DFT results

one-shot HSE06 on r2SCAN+rVV10 orbitals and geometries gives a vacuum-separated HfO₂ (011) slab containing 8 cation layers and constructed from the monoclinic structure (space group P21/c) (-1.5% in-plane biaxial strain, unpassivated) (remark: not checked against measurements) a surface energy (mean of both faces, relative to the equally strained crystal) of 1.6 J/m², an energy relative to the bulk monoclinic (P21/c) phase without strain of 488.6 meV per cation and an energy of the equally strained crystal that it was cut from relative to the bulk monoclinic (P21/c) phase without strain of 23.9 meV per cation.